First-principles data

When Y2TeS (P6_3/mmc, #194) is calculated with PET-MAD-S 1.6 (machine-learned potential), the frequency of the lowest Γ-point optical mode (negative values denote imaginary frequencies) is 74.13 cm^-1.
We ran PET-OMAD-S+D3(BJ) (machine-learned potential) on Ag2TeCl6 (R3, #146) (ordered R3 structure with 33% unlike-atom pairs) and found that its highest zone-center phonon frequency of the computed cell is 307.9 cm^-1.
When L12 PtNi3 (Pm-3m) (spins alternating (111) planes) is calculated with GGA-PBEsol, the atomic volume is 11.5 Å3/atom.
We ran r²SCAN on Y6O3N2 (C2/m, #12) and found that its atomic volume is 15.7 Å3/atom.